First-principles data

formula	symmetry	functional	formation enthalpy [eV atom⁻¹]
Cd2UO5	C2/c	r2SCAN	-2.3
monoclinic CaSn5Cl12	C2/m	r2SCAN+rVV10	-1.4